* B at the coincidence interface of Cu(111) with N-terminated WC-type TaN(0001), one solute atom per 0.66 nm², matched at 4:3 surface cells, rotated by 30°, TaN strained by -0.6% and -0.6%: r2SCAN meta-GGA (remark: not checked against measurements; an idealized interface, with no sites tried inside the TaN) E$_{seg}$ at the most stable segregation site, relative to an interstitial site in bulk Cu (negative if bound) -1.67 eV
* reactant complex of the gas-phase ligand exchange Ru(EtCp)(dmpd) + AlCl3 → Ru(dmpd)Cl + Al(EtCp)Cl2, singlet; dmpd: 2,4-dimethylpentadienyl: ωB97X-D3(BJ) d(Ru–C) for the bond broken by the reaction 2.18 Å, Mayer bond order (MBO) of the Ru–C bond cleaved during the reaction 2.45, d(Al–Cl) for the bond broken by the reaction 2.16 Å, Mayer bond order (MBO) of the Al–Cl bond cleaved during the reaction 1.03, Ru–Cl distance (bond formed in the reaction) 3.80 Å, Ru–Cl Mayer BO (bond made in the reaction) 0.03
* wurtzite GaN (P6$_3$mc, no. 186), substitutional Be impurity at the Ga site next to a vacant N site, charge 0, C3v symmetry, local vibrational mode: the 3rd highest of 3, in a phonon gap: PBEsol at r²SCAN's lattice (remark: its lab check passed, but had no case like this) harmonic vibrational wavenumber 424 cm⁻¹
* α-cristobalite SiO2(101) with 4.9 single silanols per nm², reaction O-InMe2* + H2O2 → O-InMe(OMe)* + H2O (oxidant's insertion; following O-H* + InMe3 → O-InMe2* + CH4; the grafted In is bonded to one O and one OH of the surface), 1.63 nm² cell: HSE06-D3(BJ)//r²SCAN+rVV10 with a ωB97M-V cluster correction (remark: not checked against measurements; a higher saddle may lie on the way; other bonds change too) barrier height ΔE‡ referenced to the adsorbed reactant state 1.58 eV, energy of the transition state with respect to the infinitely separated reactants 0.72 eV, E$_a$,rev from an intermediate 5.07 eV
* H$_2$ adsorbate on the clean (100) surface of copper, coverage 0.99 per nm², intact: r²SCAN+rVV10 E$_{def}$,surf 0.03 eV, molecular deformation energy on adsorption 0.03 eV, interaction energy (E$_{int}$) of the distorted fragments, adsorbate and surface -0.14 eV, non-local dispersion part of the adsorption energy -0.06 eV, change in zero-point vibrational energy on adsorption 0.08 eV, largest harmonic wavenumber of the adsorbed species 3753 cm⁻¹
* the reaction H2* + Br* → HBr* + H* on Si/Ti-terminated C54-TiSi2(131) (axes a < b < c): r²SCAN+rVV10//rev-vdW-DF2 (remark: not checked against measurements) reaction energy E$_{rxn}$, non-interacting separate adsorbates 1.61 eV
* BAs (F-43m), interstitial Li at the B core of the 30° Shockley partial, Burgers vector 1/6⟨112⟩, line along ⟨110⟩, glide plane (111), core structure: glide set, with its core atoms paired along the line, one defect per 13.5 Å of line: r2SCAN meta-GGA shortest bond length of Li at the dislocation core in the +1 charge state 2.44 Å, net atomic charge of Li at the dislocation core from Löwdin population analysis, charge state +1 0.78 e, distance of the lowest-energy site from the dislocation core centre, charge state +1 0.6 Å, excess Voronoi cell volume in the defect-free core at its preferred segregation site (charge state +1) 1.8 %
* the reaction 5 TaI5(g) + 3 N2H4(g) → Ta5N6(s) + 6 H2(g) + 25/2 I2(g): rev-vdW-DF2 (remark: this method missed its lab check, putting depositions too far uphill) electronic energy of reaction 2.39 eV, reaction free energy at 200 °C with each gas at 1 bar -4.82 eV, reaction free energy at 300 °C with each gas at 1 bar -5.96 eV, reaction free energy at 400 °C with each gas at 1 bar -7.10 eV
* Ga(CH$_3$)$_2$F + HF → Ga(CH$_3$)F$_2$ + CH$_4$ (gas-phase protonolysis): transition-state theory with Eckart tunneling on ωB97M-V//ωB97X-D3(BJ) (remark: this method missed its lab check on rates) base-10 logarithm of the high-pressure-limit probability of reaction per collision at 100 °C -8.0, base-10 logarithm of the high-pressure-limit probability of reaction per collision at 200 °C -7.2, base-10 logarithm of the high-pressure-limit probability of reaction per collision at 300 °C -6.6, base-10 logarithm of the high-pressure-limit probability of reaction per collision at 400 °C -6.2
* non-crystalline In-Zn oxide of metal composition In:Zn = 1:2, Zn atom (bonded to 4 O; 2.69 Å from the defect) at an O vacancy with one H 2.5 Å away (charge -1; as H on metal; the missing O was bonded to 1 In and 3 Zn; the metals nearest to the vacant site are In at 1.6 Å, Zn at 1.8 Å, Zn at 1.8 Å, Zn at 2.1 Å and In at 3.4 Å): HSE06 on r²SCAN geometries (remark: such values missed their lab check; a learned potential made the glass; it may ionize in a larger cell; metals trap two of the electrons, and in HSE06 such forms are almost never as stable as charge +1) ⁶⁷Zn quadrupolar coupling constant C_Q -14.1 MHz
* 2H-AlN, substitutional S impurity at the N site next to a N self-interstitial, in its lowest form at each charge: HSE06 hybrid DFT (remark: the pair may not be bound; it may have changed its form; not checked against measurements) change in defect formation energy at -2% biaxial strain in the (001) plane for charge state +1, with the Fermi level at the VBM 326 meV
* bare Ru(0001) surface, band of the rock of CH3 bonded to N (the 2nd highest in wavenumber of 3 such; one mode per cell) at the reacting site before the step NMe2* → NMe* + CH3* (earlier: NMe2 is adsorbed alone), 1.0 nm² cell: r²SCAN+rVV10 (remark: not checked against measurements) absolute IR intensity A per cell (E-field perpendicular to the surface) 0.0 km/mol
* bare Rh(111) surface, band of the antisymmetric C-H stretch of CH3 bonded to Al and Rh (2 modes per cell) at the reacting site before the step Cl* + AlMe2* → AlMe2Cl (earlier: AlMe2Cl monomer dissociates at its bond to Cl), 1.0 nm² cell: DFT (PBEsol) d$_{avg}$ of the bonds involved in the stretching mode 1.110 Å
* (0001) surface of β-Si$_3$N$_4$ terminated by NH$_2$ (6.0 nm⁻²) and NH (6.0 nm⁻²), etch step (*N)2(*NH)SiF + HF(g) → (*N)2SiF2···*NH2 (HF adding across the Si-N back bond (to *NH); biaxially strained by -2%), 1.44 nm² cell: HSE06-D3(BJ)//r²SCAN+rVV10 with a CCSD(T) cluster correction (remark: r2SCAN+rVV10 missed its lab check on barriers; a lower path may exist) ΔE‡ relative to the adsorbed reactants 1.69 eV
* amorphous oxide with a metal composition of In:Ga:Zn = 1:3:6, O atom (bonded to 1 Ga and 3 Zn; 3.12 Å from the defect) at an O vacancy (charge 0; the missing O was bonded to 1 In, 1 Ga and 2 Zn; nearest metals Zn at 1.6 Å, Zn at 1.7 Å, In at 2.2 Å, Ga at 2.4 Å and Zn at 2.8 Å): r2SCAN meta-GGA (remark: not checked against measurements; a learned potential made the glass; with the core hole its sign may differ) O 1s XPS binding energy shift (initial-state approximation) referenced to the mean of all O sites in the defect-free film 0.27 eV, initial-state O 1s core-level binding energy shift relative to the same atom in the defect-free structure -0.04 eV
* the aqueous oxidation of the Si-Si bond of SiH2(SiH3)-SiH3 (a cluster model of silicon) by HO2⁻, 2 further explicit waters, etchant at 1 mol/L, an alternative to the lowest path found, multistep oxidation: DLPNO-CCSD(T)/CBS//B3LYP-D4 plus ωB97M-V/SMD solvation (remark: this method missed its lab check) ΔG‡(25 °C, largest rise from reactants or any earlier minimum) 50.8 kJ mol⁻¹
* a free-standing (-111) film of 6 cation layers cut from monoclinic (P21/c) ZrO2, with 2 H2O taken up on each face, doped with 1 La for Zr and 1 interstitial H per 44 Å² cell, dopants in the second cation layer: r²SCAN+rVV10 (remark: not checked against measurements) dopant-induced mean bond-vector change of cation layer 1 (layers counted from the face near the dopants) 0.12 Å, dopant-induced mean bond-vector change of cation layer 2 (layers counted from the face near the dopants) 0.19 Å, dopant-induced mean bond-vector change of cation layer 3 (layers counted from the face near the dopants) 0.05 Å, dopant-induced mean bond-vector change of cation layer 4 (layers counted from the face near the dopants) 0.01 Å, dopant-induced mean bond-vector change of cation layer 5 (layers counted from the face near the dopants) 0.01 Å, dopant-induced mean bond-vector change of cation layer 6 (layers counted from the face near the dopants) 0.01 Å
* InGaZnO$_4$ (P2/m, no. 10), substitutional N impurity at the O site next to a substitutional Si impurity at the Ga site, with its cations ordered, on the O site with 2 Ga + 2 Zn neighbours at a mean 2.03 Å, net spin 1 μB at charge +1 and 0 μB at charge 0: DD-r²SCAN (remark: such barriers missed their lab check, and real ones can be far lower) E$_b$,n (classical, CC diagram, q = +1 before capture) 0.07 eV, Marcus electron-capture barrier, q = +1 0.07 eV, height of the crossing point above the initial-state minimum in the configuration coordinate diagram, hole capture at q = 0 0.31 eV, activation barrier for capture of a hole at charge 0, Marcus model 0.16 eV
* amorphous phase of LaAlO$_3$, reaction Al-O + H2S → Al-SH + H-O of one molecule with one Al-O bond, mean over 3 typical bonds: r²SCAN on r²SCAN+rVV10 geometries (remark: the same calculation in r2SCAN+rVV10 missed its lab check on reaction energies; a learned potential made the glass; the search is unsure in glasses with a metal; many such bonds gave no path; at some sites the attacked bond doesn't fully break; at some sites it includes a lasting rearrangement of the glass) ΔE$_r$ with respect to the isolated gas molecule and the empty glass host (exothermic if < 0) 2.38 eV
* monoclinic HfO$_2$, substitutional In impurity at the Hf site next to a substitutional Nb impurity at the Hf site, net spin 0 μB at charge 0 and 1 μB at charge -1: DD-r²SCAN (remark: such values missed their lab check) E$_{em}$^vert (e⁻ capture, initial q = 0) 1.24 eV, vertical photoionization energy for electron emission from charge state -1 3.16 eV
* Ga$_2$O$_3$ (amorphous), O atom (bonded to 3 Ga; 2.83 Å from the defect) at an O vacancy holding one H (charge +1; as H on metal; the missing O was bonded to 3 Ga; nearest metals Ga at 1.8 Å, Ga at 2.2 Å, Ga at 2.3 Å, Ga at 3.1 Å and Ga at 3.6 Å): r2SCAN meta-GGA (remark: such values missed their lab check; a learned potential made the glass) NQCC C_Q for ¹⁷O 5.23 MHz, electric field gradient asymmetry parameter 0.65
* amorphous oxide with a metal composition of In:Ga:Zn = 10:1:1, In atom (bonded to 5 O; 3.51 Å from the defect) at an O vacancy with one H 2.7 Å away (charge -1; as H on metal; the missing O was bonded to 3 In; the metals nearest to the vacant site are Ga at 1.6 Å, In at 2.1 Å, In at 2.1 Å, In at 2.2 Å and In at 3.9 Å): r2SCAN meta-GGA (remark: not checked against measurements; a learned potential made the glass; it may ionize in a larger cell; metals trap two of the electrons, and in HSE06 such forms are almost never as stable as charge +1; without the cell's charged background, about 0.2 eV higher per unit of positive charge; with the core hole its sign may differ) In 1s XPS binding energy shift (initial-state approximation) referenced to the mean of all In sites in the defect-free film 0.32 eV, initial-state In 1s core-level binding energy shift relative to the same atom in the defect-free structure 0.01 eV
* wurtzite BeO, substitutional F impurity at the O site next to a substitutional F impurity at the O site, in its lowest form at each charge: HSE06 hybrid DFT (remark: the pair may not be bound; not checked against measurements) charge-state transition level (+2/0) referenced to the VBM 6.75 eV, d(E$_T$ − E$_V$)/dp, +2/0 level 10 meV/GPa, linear pressure coefficient of E$_{CBM}$ − ε(+2/0) 40 meV/GPa
* gas-phase protolysis SiCl(CH3)3 + CH3C(O)OH → Si(CH3)3(OC(CH3)(O)) + HCl: transition-state theory with Eckart tunneling on r²SCAN-D4//ωB97X-D3(BJ) (remark: the same calculation in ωB97M-V missed its lab check on rates) log10 of the bimolecular rate constant in cm³/(molecule·s) at 100 °C (high-pressure limit) -27.2, log10 of the bimolecular rate constant in cm³/(molecule·s) at 200 °C (high-pressure limit) -24.7, log10 of the bimolecular rate constant in cm³/(molecule·s) at 300 °C (high-pressure limit) -23.0, log10 of the bimolecular rate constant in cm³/(molecule·s) at 400 °C (high-pressure limit) -21.9
* gaseous PbOF, name: fluorooxolead: binary-encounter-Bethe (BEB) theory on G0W0 levels//ωB97X-D3(BJ) (remark: this method missed its lab check; too low, as an outer core shell is left out) σ$_{max}$ (total electron-impact ionization) 6.62 Å²
* MoO$_2$Br$_2$* → MoO$_2$Br* + Br* on H-precovered, Si-terminated Mo$_3$Si(110) (14.8 H/nm²), 1.35 nm² cell: harmonic transition-state theory on optB88-vdW//rev-vdW-DF2 (remark: the same calculation in rev-vdW-DF2 missed its lab check on clean surfaces' barriers; the barrier may be too high, as the path starts above the reactants' lowest state; the layer rearranges into a higher form than its reference, and a lower one may exist; may be too fast, as any rise to the separated fragments isn't counted) log10 of the probability of reaction per impinging gas molecule at 300 °C, provided the layer does not block it 0.0
* amorphous phase of Zr$_2$Al$_2$O$_7$, reaction Al-O + HCl → Al-Cl + H-O of one molecule with one Al-O bond, at one 1.78 Å bond picked for a low transition state, with the attacked Al bonded to 4 O, and the leaving O to 1 Al and 2 Zr at angles of 93° and 104° to the bond, in the product: r²SCAN+rVV10 (remark: a learned potential made the glass; other bonds change too; the molecule falls apart with no barrier; the attacked bond doesn't fully break) Al–O distance (attacked atom to leaving atom) 1.86 Å, r(Al_attacked–Cl_molecule) 2.53 Å, Cl(molecule)–H(transferred) distance 2.42 Å, interatomic distance between the departing O and the migrating H 1.02 Å
* InAlP2 (P-4m2), Bi on Al's site: HSE06 hybrid DFT highest stable charge state 2 e, lowest stable defect charge state 0.00 e
* the aqueous cleavage of the Si-Cl bond of Si(SiH3)3-Cl (a cluster model of silicon after a halogen's etch) by HF2⁻, 6 further explicit waters, etchant at 1 mol/L, associative path: ωB97M-V/SMD//B3LYP-D4 (remark: this method missed its lab check; the change with temperature is unreliable; rough, as its top isn't a saddle) ΔG‡(80 °C, largest rise from reactants or any earlier minimum) 55.6 kJ mol⁻¹, decadic logarithm of the Eyring–Polanyi rate per bond in s⁻¹ at 80 °C with etchant at 1 mol dm⁻³ 4.6
* gaseous MgI(OH), name: hydroxoiodomagnesium: G0W0@ωB97X-D3(BJ)//ωB97X-D3(BJ) (remark: not checked against measurements) BE of occupied level 2 (levels counted from the highest, degeneracies grouped) 11.1 eV, BE of occupied level 3 (levels counted from the highest, degeneracies grouped) 11.3 eV, BE of occupied level 4 (levels counted from the highest, degeneracies grouped) 16.5 eV, BE of occupied level 5 (levels counted from the highest, degeneracies grouped) 20.6 eV, BE of occupied level 6 (levels counted from the highest, degeneracies grouped) 29.6 eV
* non-crystalline In-Ga oxide of metal composition In:Ga = 1:2, O atom (neighbours Ga at 1.80 Å (which has 3 O), In at 2.10 Å (6 O), In at 2.24 Å (7 O); 2.86 Å from the defect) at an O vacancy with one H 2.4 Å away (charge 0; as H on metal; the missing O was bonded to 2 In and 1 Ga; the metals nearest to the vacant site are Ga at 1.7 Å, In at 2.0 Å, In at 2.6 Å, In at 3.1 Å and Ga at 3.5 Å): HSE06 on r²SCAN geometries (remark: a learned potential made the glass; this form is never the stable one in HSE06) s-orbital spin population in the atom's PAW sphere 0.006 electrons, p spin population ρ$_p$ inside the atom's PAW sphere 0.049 electrons
* CH$_3$CH(CH$_3$)CH$_3$ on the (101) face of Al/Cu-terminated θ-CuAl$_2$: detailed balance with unit sticking on rev-vdW-DF2 (remark: this method missed its lab check on binding energies) common logarithm of the desorption rate coefficient k$_{des}$ in s⁻¹ at 200 °C 11.9, common logarithm of the desorption rate coefficient k$_{des}$ in s⁻¹ at 300 °C 12.4, common logarithm of the desorption rate coefficient k$_{des}$ in s⁻¹ at 400 °C 12.7